Computed values

r²SCAN gives an O atom (bonded to 2 Ga and 1 Zn; 3.37 Å from the defect) at interstitial H (charge -1; as H on metal; nearest metals Zn at 1.7 Å, Zn at 1.8 Å, In at 3.1 Å, In at 3.4 Å and Zn at 3.7 Å) in low-density amorphous InGaZnO$_{4}$ (5.24 g/cm³) (remark: not checked against measurements; a learned potential made the glass; the structure isn't a minimum in HSE06; usually not the lowest form at this charge; includes a lasting rearrangement of the glass; without the cell's charged background, about 0.2 eV higher per unit of positive charge; with the core hole its sign may differ) an initial-state contribution to the O 1s binding energy shift from the average over O atoms in the defect-free film of 0.12 eV and a ΔE$_{B}$(O 1s, initial state) with respect to the same site in the defect-free cell of 0.31 eV.
rev-vdW-DF2 gives the reaction ScCp3(g) + 63/5 Al(CH3)2Cl(g) → Al3Sc(s) + 33/10 AlCp(g) + 63/10 Al(CH3)Cl2(g) + 3/2 H2(g) + 87/5 CH3(g) (remark: this method missed its lab check, putting depositions too far uphill) an electronic energy change of the reaction, ΔE of 36.90 eV, a thermodynamic driving force as ΔG of reaction at 200 °C, each gas at 1 bar of 26.02 eV, a thermodynamic driving force as ΔG of reaction at 300 °C, each gas at 1 bar of 24.15 eV and a thermodynamic driving force as ΔG of reaction at 400 °C, each gas at 1 bar of 22.30 eV.
optB88-vdW//rev-vdW-DF2 gives the reaction Mo(N(CH3)2)4(g) + 2 Si2H6(g) → Mo(s) + 4 SiH3N(CH3)2(g) (remark: this method missed its lab check, putting depositions too far uphill) an electronic energy change of the reaction, ΔE of -2.78 eV, a thermodynamic driving force as ΔG of reaction at 200 °C, each gas at 1 bar of -3.49 eV, a thermodynamic driving force as ΔG of reaction at 300 °C, each gas at 1 bar of -3.64 eV and a thermodynamic driving force as ΔG of reaction at 400 °C, each gas at 1 bar of -3.79 eV.
r2SCAN+rVV10 predicts that a bilayer of α-In2Se3-type In2S3 (fourfold side down) sliding from AbBcA BcCaB to AbBcA CaAbC stacking (registry given bottom first, anions in caps) (remark: not checked against measurements) has a magnitude of the electrostatic potential step across a lone α-In2Se3-type In2S3 layer on this lattice of 1.64 V.
spin-polarized r2SCAN+rVV10 on geometries relaxed without spin gives a short-circuited thin-film capacitor of (001)-oriented P4mm PbTiO$_{3}$ contacted by the VO$_{2}$ planes of two SrVO$_{3}$(001) electrodes (PbO-terminated film of 17 cation planes, cubic perovskite SrVO$_{3}$ electrodes coherently strained to the film, sharp interfaces, monodomain) (remark: the same calculation in r2SCAN+rVV10 missed its lab check; carriers spilled into the film in r2SCAN+rVV10, so barriers and fields reflect a pinned band edge, not the interface; includes any change in the interface's bonding) a ferroelectric modulation of the electron barrier height (polarisation away from minus towards the electrode) of 1.26 eV.
binary-encounter-Bethe (BEB) theory on Hartree-Fock orbitals with an ωB97M-V threshold gives gaseous ZrH2 (name: zirconium dihydride) (remark: not checked against measurements; Hartree-Fock's electronic state may differ from DFT's) a maximum total electron ionization cross section σ$_{max}$ of 7.00 Å² and an electron energy at the peak of the ionisation cross section of 52 eV.
HSE06 gives one F atom replacing one O atom in amorphous In-Ga oxide (In:Ga atomic ratio 1:5) (on a threefold-coordinated O site with Ga neighbors at 1.84, 1.90 and 1.98 Å in the pristine host) (remark: a learned potential made the glass; not checked against measurements; one site in one model) a ΔE for filling V_O with ½F$_{2}$ (q = 0 → +1, E$_{F}$ = E$_{CBM}$, negative if favorable) of -4.01 eV and a ΔE for filling V_O with ½F$_{2}$ (q = +2 → +1, E$_{F}$ = E$_{CBM}$, negative if favorable) of -4.36 eV.
scalar-relativistic ωB97M-V gives an isolated pair of neutral Ni and Pt atoms (lowest electronic state found, head-on collision, by centre-of-mass energy) (remark: not checked against measurements; lacks spin-orbit coupling, which matters here) a distance of closest approach r$_{0}$ at E = 1 eV of 1.768 Å, a distance of closest approach r$_{0}$ at E = 3 eV of 1.690 Å, a distance of closest approach r$_{0}$ at E = 10 eV of 1.537 Å, a distance of closest approach r$_{0}$ at E = 30 eV of 1.337 Å and a distance of closest approach r$_{0}$ at E = 100 eV of 1.089 Å.
RPBE ΔSCF on r2SCAN+rVV10 geometries predicts that a C atom (in C10H10Hf; bonded to H and 2 C, and to 2 W of the surface; one of 2 alike) of reacted HfCp2Me2 (split into C10H10Hf (on W) and 2 × CH3 (on W)) on bare W(110) (coverage 0.88 per nm²) (remark: its lab check passed, but had no case like this; other products may be lower) has a C 1s core-level binding energy relative to E$_{F}$ (calibrated against one experimental peak) of 284.55 eV.
LC-ωPBE-D3(BJ)/SMD//B3LYP-D4 gives the wet-etch step in which aqueous HF$_{2}$⁻ cleaves SiH$_{3}$-Cl at the Si-Cl bond (with 3 extra explicit water molecules and 1 M etchant, via an associative route other than the lowest route identified) (remark: this method missed its lab check; rough, as a constrained structure stands in for a saddle) a maximum Gibbs energy rise from the reactants or any minimum to a later transition state at 25 °C of 29.8 kJ mol⁻¹.
PBE0-D3(BJ)//ωB97X-D3(BJ) gives gaseous Al(C5Me5) (name: (pentamethylcyclopentadienyl)aluminium) (remark: not checked against measurements) a vertical ionization energy of 7.23 eV and an adiabatic IP of 6.89 eV.
RPBE//r2SCAN+rVV10 predicts that the etch step *NbBr + *Br → NbBr2(g) (the Nb is an adatom, and takes Br from the terrace) on Nb(110) with a terrace Br density of 0.8 per nm² (1.23 nm² supercell) (remark: not checked against measurements; its electronic state is in doubt; the open-shell product is less sure) has an overall activation energy with desorption included, taken as the largest climb from any state to a later one of 4.21 eV.